DFT results

Calculations on the (100) facet of tetragonal Zn2SnSiAs4 [I-42m, No. 121] (slab thickness = 5.7 Å) with PBEsol yield an E_vac − E_CBM of 4.9 eV.
With DD-r2SCANH, we obtain for Ca substituting for Rb in CsRb2MgBr5 [Immm] (1 in 8) a theoretical widest band gap in the vicinity of the Fermi level of 5.319 eV and a largest local magnetic moment (spin contribution) of 0.060 μB.
With PET-OMat-S (machine-learned potential), we obtain for a substitutional Al impurity at the Si site (Al(Si)) in monoclinic KEuSiS4 [P2_1/m, No. 11] (site fraction 1/4) a substitution energy E_sub of -0.1 eV.
Calculations on tetragonal BaAuIn3 [I4mm, No. 107] with r2SCAN yield an E_f of -0.6 eV atom⁻¹.
With r2SCAN, we obtain for the (100) surface of Mn2FeNi [I-4m2] (5.2 Å film) (remark: doubtful) a surface energy σ of 1.7 J m⁻².
With r2SCAN+SOC, we obtain for a neutral vacant N site (Va(N)) in rhombohedral Ta5NbN3 [R3, No. 146] (36-atom cell, μi = μi(pure element)) (remark: doubtful: it includes the strain energy of another functional's geometry) a formation energy E_f of 2.4 eV.
With PBEsol+DMFT, we obtain for cubic TaRuCoAl [F-43m, No. 216] a largest lasting magnetic moment of any d shell in the paramagnetic regime of 0.567 μB and a largest instantaneous d-shell moment m_inst of 1.482 μB.
With r2SCAN, we obtain for a neutral vacant C site (Va(C)) (next to 6 Zr) in trigonal Zr3NbGa2C2 [P3m1, No. 156] (cell size N_atoms = 32) an average nearest-neighbor outward relaxation at the defect site of 0.060 Å and a largest atomic shift in the host crystal of 0.118 Å.
With HSE06, we obtain for the (110) surface of NbVMo3 [Cmcm] (8.5 Å film) a theoretical band gap Eg of 0.0 eV.
Calculations on a substitutional Ti impurity at the Sn site (Ti(Sn)) (site 2 of 2) in orthorhombic NbMoSn2S8 [Pmm2, No. 25] (site fraction 1/4) with r2SCAN+rVV10 yield a substitution energy E_sub of -3.4 eV.
Calculations on trigonal ordered HfS1.5Se0.5 [P3m1, No. 156] with HSE06+D3(BJ) yield a theoretical widest band gap in the vicinity of the Fermi level of 1.328 eV and a theoretical energy separation between the highest filled and lowest empty states of 1.328 eV.
Calculations on a substitutional Al impurity at the Sn site (Al(Sn)) in cubic Nb6FeSn [Pm-3, No. 200] (site fraction 1/4) with r2SCAN yield a lattice parameter a of 5.165 Å, a mean dopant-site bond length (CN = 12) of 2.867 Å and a change in cell volume per atom of -0.956 %.
Calculations on a neutral vacant Sb site (Va(Sb)) in tetragonal Au4GaSnSb2 [I4/mmm, No. 139] (32-atom cell, μi = μi(pure element)) with r2SCAN+D3(BJ)+SOC (remark: doubtful: it includes the strain energy of another functional's geometry) yield a formation energy E_f of 1.4 eV.
Calculations on a (100)-oriented slab of Au2Cu8Si (thickness t ≈ 13 Å (ordered-cell indices), Li substitution at the outermost Au sites) with PBEsol yield a density of states within about 0.2 eV of the Fermi energy of 0.322 states/eV per atom.
With TM, we obtain for NiPtSi4 [P4/mmm] a density of states within about 0.4 eV of the Fermi energy of 0.310 states/eV per atom and an alloy formation enthalpy from the Fm-3m parent compounds NiSi2 and PtSi2 of 25.16 meV/atom.
Calculations on a neutral In vacancy (site 2 of 2) in ScIn2N3 [P3m1] (24-atom cell, from the pure elements) with PET-OMat-S (machine-learned potential) yield a formation energy E_f of 5.8 eV.
Calculations on a substitutional Cd impurity at the Cu site (Cd(Cu)) in tetragonal SrPt2CuGa [I-4m2, No. 119] (site fraction 1/5) with SevenNet-0 (machine-learned potential) yield a substitution energy E_sub of -0.2 eV.
With r2SCAN, we obtain for the neutral Zr self-interstitial (Zr(i)) in hexagonal ScZrPd4Ga2 [P-6m2, No. 187] (32-atom cell, μi = μi(pure element)) a formation energy E_f of 0.5 eV.
With HISS, we obtain for a neutral vacant P site (Va(P)) (8-fold site) in tetragonal CaRh4P3 [P4/mmm, No. 123] (cell size N_atoms = 32) a density of states within about 0.4 eV of the Fermi energy of 0.243 states/eV per atom.
With PET-MAD-S 1.6 (machine-learned potential), we obtain for Mg4Pt2Ag [R-3m] a Hill shear modulus of 34.06 GPa, a polycrystalline Young's modulus (Hill) of 89.34 GPa, a c11 of 129.2 GPa, a c12 of 65.43 GPa, a c13 of 49.13 GPa and a c33 of 126.8 GPa.
With r2SCAN+rVV10, we obtain for orthorhombic Zr3Ni4Sb2As2 [Fmm2, No. 42] a theoretical widest band gap in the vicinity of the Fermi level of 0.593 eV and a theoretical energy separation between the highest filled and lowest empty states of 0.593 eV.
With r2SCAN, we obtain for a substitutional Ge impurity at the Al site (Ge(Al)) (10-fold site) in orthorhombic Hf2TiRh2NiAl3 [Amm2, No. 38] (site fraction 1/9) a lattice parameter a of 3.210 Å, a b-axis lattice constant of 12.35 Å, a c lattice constant of 7.155 Å, a mean dopant-site bond length (CN = 2) of 2.368 Å and a change in cell volume per atom of -0.154 %.
With r2SCAN, we obtain for a neutral vacant In site (Va(In)) (site 1 of 5) in tetragonal In12SnBi3 [P4/mmm, No. 123] (32-atom cell, μi = μi(pure element)) (remark: doubtful: it relaxed to a cell whose proportions differ from the given one's by over 8%) a formation energy E_f of 0.4 eV.
With r2SCAN, we obtain for a (001) film of MoIr2 (about 11 Å thick ({0001} on the underlying hexagonal axes), with Co for the outermost Ir) a density of states within about 0.2 eV of the Fermi energy of 0.803 states/eV per atom, a degree of spin polarisation around EF of -6.04 % and a largest local magnetic moment (spin contribution) of 1.808 μB.
Calculations on the (10-10) facet of heazlewoodite-type Ni3Se2 (slab thickness = 10.3 Å) with HSEsol yield a theoretical band gap Eg of 0.0 eV.
Calculations on the (001) facet of tetragonal CrBr2 [P4_2/mnm, No. 136] (slab thickness = 5.6 Å) with r2SCAN yield a largest local magnetic moment (spin contribution) of 4.003 μB.
With r2SCAN, we obtain for rhombohedral Fe2TlSnO6 [R3, No. 146] a lattice parameter a of 5.361 Å and a c lattice constant of 14.19 Å.
With PBEsol, we obtain for the (001) facet of orthorhombic NiCuAl [Cmcm, No. 63] (slab thickness = 9.5 Å) a vacuum work function of 4.8 eV.
Calculations on rhombohedral SnGe6 [R-3m, No. 166] with r2SCAN yield a density of states within about 0.4 eV of the Fermi energy of 0.042 states/eV per atom.
With HSE06, we obtain for the (11-20) surface of Na2Li2CaBi2 [R-3m] (4.9 Å film) a surface energy σ of 0.5 J m⁻².
With TM, we obtain for monoclinic BaPdIn [C2/m, No. 12] a density of states within about 0.2 eV of the Fermi energy of 0.677 states/eV per atom.
With HSE06, we obtain for a substitutional Ti impurity at the Zr site (Ti(Zr)) in tetragonal Zr2MoGe2 [P4/mbm, No. 127] (site fraction 1/12) a density of states within about 0.4 eV of the Fermi energy of 0.271 states/eV per atom.